First-principles data

compound, system, method, Si-N Wiberg bond order (bond to the leaving group), intrinsic atomic orbital charge on the central Si [e], intrinsic atomic orbital charge on the leaving N [e]
second intermediate in the aqueous cleavage of the Si-N bond of Si(NH2)(OH)2-NHSiH3 (a cluster model of silicon nitride) by OH⁻ with N(CH3)4⁺, "3 further explicit waters, etchant at 1 mol/L, its parts already together, associative path; at this point: adduct", ωB97M-V/SMD//B3LYP-D4, 0.72, 1.77, -1.18